{"formula": "NbO₆Pb₂Sc", "sg": "Amm2", "case": "(001) in-plane biaxial strain of +1%", "xc": "PBEsol", "lowest optical phonon at the zone centre (negative if imaginary) [cm⁻¹]": 40.96, "mean electronic relative permittivity": 6.287, "long-wavelength refractive index (mean over directions)": 2.507}
{"formula": "LiPt₇", "sg": "Fm-3m", "xc": "r²SCAN", "density of states within about 0.2 eV of the Fermi level [states/eV per atom]": 1.048}
{"formula": "BaO₆SrZr₂", "sg": "P4/mmm", "case": "-0.8% uniaxial deformation along [100]", "xc": "MACE-MPA-0 (machine-learned potential)", "volume [Å³ per atom]": 15.0}
{"formula": "Ga2AlPSb2", "sg": "Imm2", "xc": "PET-OMat-S (machine-learned potential)", "elastic Debye temperature [K]": 295.6}